Calculated properties

Compound & Space group & experimental value & Method & Calculated band gap [eV] \\
\hline
Mg2PdH2 & I4/mmm, No. 139 & - & DFT-r2SCAN & 0.00 \\
CsAgTe & P63/mmc & - & DD-RSH-CAM with spin-orbit coupling & 1.71 \\
PbSnS2 & R-3m, No. 166 & PbSnS2 (Pnma): optical gap = 1.05 eV & r²SCAN+rVV10 & 0.00 \\
TlCa2AsTe4 & Cmmm & - & r²SCAN+rVV10 & 0.74 \\
double perovskite LiSr2ReO6 & Fm-3m, No. 225 & - & DFT-HSE06 & 3.07 \\
CdZnOF2 & C2, No. 5 & - & rev-vdW-DF2 & 0.61 \\
CuAuCl4 & C2/c & - & rev-vdW-DF2 & 0.26 \\
PbInIBr2 & P-1 & - & BEEF-vdW & 2.44 \\